At the HSE06 level, K substituting for La (3-fold site) in La5Pt2Sn [Fmmm] (1 in 20) shows an electronic density of states near the Fermi level (within about 0.4 eV) of 0.760 states/eV per atom.
According to PBEsol, a (001)-oriented MgZr2N3 surface [Pnma] (4.8 Å thick layer) has a surface formation energy of 2.83 J/m^2.
According to r2SCAN, KNaAg2I4 [I222] has a unit cell dimension a of 7.987 angstrom, a unit cell dimension b of 8.511 angstrom, a c-axis length of 9.013 angstrom, a calculated density of 4.258 g/cm³, an average nearest-neighbor distance of 2.846 angstrom and a Na–neighbour distance averaged over the 4 closest atoms of 3.071 angstrom.
According to PET-OMat-S+D3(BJ) (machine-learned potential), a (100)-oriented HgZnTe2 surface [Pna21] (7.7 Å thick layer) has a surface formation energy of 0.32 J/m^2.
According to r2SCAN+SOC, the (100) surface of SrPdAuSn2 [P4/nmm] (9.3 Å film) has a vacuum work function of 4.01 eV.
According to PBEsol, Y substituting for Ca in CaAgGe2 [Pnma] (1 in 8) has an electronic density of states near the Fermi level (within about 0.4 eV) of 0.271 states/eV per atom.
At the HISS level, a (0001)-oriented TiCu3 surface [P63/mmc] (8.3 Å thick layer) shows a computed bandgap energy of 0.00 eV.
According to PBEsol, Ta incorporated on the Sc sublattice (Ta_Sc) (14-fold site) in Sc3VRu4 [P4/mmm] (sublattice concentration 1/12) has an electronic density of states near the Fermi level (within about 0.4 eV) of 0.553 states/eV per atom.
According to PET-OMat-S (machine-learned potential), the (10-10) surface of Bi2AsTe [R-3m] (6.5 Å film) has a surface formation energy of 0.33 J/m^2.
According to HSE06, Ga2AlP2As [P3m1] has a computed widest DOS gap near the Fermi level EF of 2.001 eV and a computed electronic gap between occupied and empty levels of 2.001 eV.
According to PBEsol, Hf3ZrO [Pm-3m] has an electronic density of states near the Fermi level (within about 0.4 eV) of 0.750 states/eV per atom.
At the HSEsol level, the (100) surface of LaAg2Si2 [I4/mmm] (4.3 Å film) (remark: doubtful: it includes the strain energy of another functional's geometry) shows a surface formation energy of 1.41 J/m^2.
According to r2SCAN+rVV10, a neutral H interstitial in Mn2NiGe [P4/mmm] (32-atom cell, from the pure elements) has a formation enthalpy of -0.08 eV.
According to HISS, In substituting for Zn (site 1 of 3) in Mg2Zn3Se2Te3 [Cm] (1 in 9) (remark: doubtful) has a total spin moment ms of the cell of 0.500 Bohr magnetons and a largest on-site spin moment of 0.144 Bohr magnetons.
According to PBEsol, a (10-10)-oriented film of Ta2Nb (~12 Å thick ({211} of the parent cubic lattice)) has a computed bandgap energy of 0.00 eV.
At the LDA+SOC level, a (001) film of Au3In (about 10 Å thick, with Al for the outermost In) shows a vacuum work function of 5.24 eV.